Simulation summary

Calculations on the (110) surface of BaAgAsTe3 in P21/m (11.6 Å film) with rev-vdW-DF2 yield an electron affinity of 3.4 eV.